Q: What does PBE+D3(BJ) give for Nb2W2S5Se3 (P3m1, #156) (remark: doubtful)?
A: The density of states within about 0.4 eV of the Fermi level is 0.373 states/eV per atom.